## rearranged form of amorphous HfO2 with F, then modified (added HF: 1.7 per nm²), recoil ejection of H2O from the surface, H2O launched as a whole along the outward normal, its O having 1 bond to surface Hf and lying 0.58 Å below the outermost atom, 1.19 nm² surface cell, T = 0 K
RPBE on r2SCAN geometries results
remark: not checked against measurements; a learned potential made the glass
frozen-atom removal energy (to take neutral H2O far away with every atom frozen): 1.12 eV

## amorphous In-Ga-Zn oxide (In:Ga:Zn = 4:1:1), In atom (bonded to 6 O at 2.09 to 2.26 Å), defect-free, quenched sample 7
r2SCAN with semicore states results
remark: such values missed their lab check, which had only other elements; a learned potential made the glass
quadrupole coupling C_Q of ¹¹⁵In: 140 MHz

## diffusive transport of zinc along the Cu(111)/TiN(111) coincidence interface (TiN terminated by N), near-coincidence 4:3 cell, rotated through 30°, TiN layer under -2.4% and -2.4% in-plane strain
r2SCAN meta-GGA results
remark: this method missed its lab check; an idealized interface
energy of the substitutional Zn above the most stable state of Zn there: 0.00 eV
energy of the pair of substitutional Zn and a vacancy on Cu sites above the most stable state of Zn there: 0.18 eV

## La/P-codoped Hf0.5Zr0.5O2 in the antipolar Pbca phase, 6.25 cation% La and 6.25 cation% P, relaxed lattice parameters and positions (zero stress), one Hf14Zr14La2P2O64 SQS, no configurational averaging
r2SCAN+rVV10 results
remark: not checked against measurements
shortest edge of the pseudocubic cell: 5.115 Å
middle edge of the pseudocubic cell: 5.115 Å
longest edge of the pseudocubic cell: 5.252 Å

## N on Si's site near the interface of SiO2 on Si(001), 1.5 Å into the Si from interface 2, at a site bonded to 2 O + 2 Si
HSE06 hybrid DFT results
remark: one site in one model
net spin moment (charge state -2): 1 μB
length of the N atom's shortest bond, to Si (charge state -2): 1.636 Å
intrinsic atomic orbital (IAO) charge of the N atom (charge state -2): -1.08 e
largest Hirshfeld spin of one atom, on Si (charge state -2): 0.45 μB

## rearranged form of amorphous Al2O3 with F, then modified (O replaced by 2 F: 5.4 per nm²), recoil ejection of AlF from the surface, E_kick = 13.33 eV away from the surface along its normal, on AlF as a whole incl. bridging ligands, single run, 1 Al-O, 3 Al-F and 1 F-Al anchoring bonds, Al 2.14 Å below the topmost atom, 1.11 nm² cell, 0 K, fragment tracked as kicked atoms with attached ligands, dissociated ones removed
r2SCAN molecular dynamics results
remark: a learned potential made the glass
force pulling the departing fragment back (at 7.3 fs): 5.74 eV/Å
force pulling the departing fragment back (at 14.97 fs): 4.94 eV/Å
force pulling the departing fragment back (at 24.33 fs): 4.98 eV/Å
force pulling the departing fragment back (at 35.51 fs): 4.88 eV/Å
force pulling the departing fragment back (at 50.03 fs): 1.53 eV/Å
force pulling the departing fragment back (at 70.38 fs): 1.13 eV/Å

## wurtzite (B4) ZnO with a bare (10-10) surface, C atom (in C5H7O2; bonded to O and 2 C; one of 2 alike) of reacted acetylacetone (enol) (split into C5H7O2 (on Zn) and H (on O)), coverage = 0.75/nm2
r2SCAN on r2SCAN+rVV10 geometries results
remark: other products may be lower
Bader charge of C (ground state): 0.78 e

## amorphous La2Hf2O7, reaction La-O + NH3 → La-NH2 + H-O of one molecule with one La-O bond, at one 2.41 Å bond picked for a low transition state and for a low product, with the attacked La bonded to 6 O, and the leaving O to 1 Hf and 2 La at angles of 86° and 117° to the bond
PBE0-D3(BJ) on r2SCAN+rVV10 geometries results
remark: a learned potential made the glass
calculated gap of the cell at Γ (before the molecule comes): 6.05 eV
calculated gap of the cell at Γ (with the molecule beside it, before it reacts): 6.11 eV
calculated gap of the cell at Γ (at the transition state): 6.16 eV
calculated gap of the cell at Γ (in the product): 6.18 eV

## 4H-carborundum (P6_3mc), Ge_Si-V_Si pair, hh configuration (hexagonal Si site + hexagonal Si site), total magnetic moment 3 μB for q = -1 and 2 μB for q = -2, metastable configuration for q = -2
HISS results
remark: the spin is unsure; the pair isn't bound at some charges; such values missed their lab check
emission width at 0 K (hole capture at charge -2): 0.41 eV

## amorphous In-Ga-Zn oxide (In:Ga:Zn = 3:2:1), O atom (neighbours Ga at 1.85 Å (which has 4 O), In at 2.12 Å (5 O), In at 2.25 Å (6 O)), defect-free, quenched sample 8, 1 eV broadening, energy scale calibrated to ZnO's measured peak
r2SCAN with half a core hole results
remark: not checked against measurements; a learned potential made the glass
peak cross-section of the O K-edge absorption (1st of 4 peaks): 0.98 Mb
peak cross-section of the O K-edge absorption (2nd of 4 peaks): 1.03 Mb
peak cross-section of the O K-edge absorption (3rd of 4 peaks): 1.01 Mb
peak cross-section of the O K-edge absorption (4th of 4 peaks): 0.43 Mb

## amorphous indium zinc oxide with an atomic In:Zn ratio of 2:1, O atom (bonded to 3 In and 1 Zn at 2.01 to 2.30 Å), pristine structure from quench run 4
LAK on r2SCAN geometries results
remark: such values missed their lab check; a learned potential made the glass
quadrupole coupling C_Q of ¹⁷O: 2.99 MHz

## Ti2CN (I4_1/amd), tin hopping between interstitial positions, alloy with an ordered atomic arrangement
r2SCAN meta-GGA results
remark: not checked against measurements
migration barrier (within the (001) plane): 2.61 eV
migration barrier (in all three dimensions): 2.82 eV
solution energy at the highest saddle (against bulk Sn): 15.39 eV

## HfZrO4 (Pc), vacancy of O next to a vacancy of O, on the O site with 2 Hf + 2 Zr neighbours at a mean 2.19 Å and the O site with 2 Hf + 2 Zr neighbours at a mean 2.19 Å, net spin 1 μB at charge -1 and 0 μB at charge -2, in a metastable form at charge -2
HISS results
remark: one charge is never the lowest (negative U); such values missed their lab check
vertical photoionization energy (electron release from charge -2): 1.29 eV

## tungsten vacancy near the interface of amorphous HfO2 on monolayer WSe2, monolayer WSe2 side of interface 1, 3.2 Å in, site with 6 Se neighbours
HSE06+D3(BJ) results
remark: one site in one model; one charge is only metastable; the defect moves or rebonds away from this site; not converged with the cell's size; this method missed its lab check
transition level above valence band of monolayer WSe2 (+3/+2): -0.13 eV
transition level below conduction band of monolayer WSe2 (+3/+2): 1.87 eV
transition level above valence band of amorphous HfO2 (+3/+2): 2.23 eV
transition level below conduction band of amorphous HfO2 (+3/+2): 3.33 eV

## atomic hydrogen adsorbed on rhodium (211) with hydrogen preadsorbed at 11.2 atoms/nm², cell cross-section 1.78 nm^2
rev-vdW-DF2 results
remark: this method missed its lab check on clean surfaces
formation energy (against H2(g)): -0.44 eV

## gaseous ZnCl(OCH2CF3), name: chloro(2,2,2-trifluoroethoxo)zinc
G0W0@ωB97X-D3(BJ)//ωB97X-D3(BJ) results
remark: not checked against measurements
binding energy of occupied level 14 (counted from the highest, with levels of like energy grouped): 19.5 eV
binding energy of occupied level 15 (counted from the highest, with levels of like energy grouped): 20.7 eV
binding energy of occupied level 16 (counted from the highest, with levels of like energy grouped): 22.7 eV
binding energy of occupied level 17 (counted from the highest, with levels of like energy grouped): 24.8 eV
binding energy of occupied level 18 (counted from the highest, with levels of like energy grouped): 25.1 eV
binding energy of occupied level 19 (counted from the highest, with levels of like energy grouped): 31.2 eV